r²SCAN gives a Hf-for-Ta substitution (next to 2 Ta and 6 W) in orthorhombic Ta3W13 in Amm2 (1 out of 6) a substitution energy of 0.54 eV.